| formula | system | functional | remark | Ge-H distance at the transition state (a bond that the reaction forms) [Å] | scissile Ge–H bond length in the transition structure [Å] | TS bond distance of the Ge–Ge bond cleaved in the reaction [Å] | lower bound on the imaginary frequency of the transition state [cm⁻¹] |
|---|---|---|---|---|---|---|---|
| slab of Ge(111) whose top-layer atoms are each capped with one H | etch step (*Ge)GeH2Cl → *GeH + GeHCl(g) (GeHCl leaving), in-plane cell area of 1.25 nm² | r²SCAN+rVV10 | the saddle covers only part of the step | 1.98 | 1.71 | 2.51 | 393 |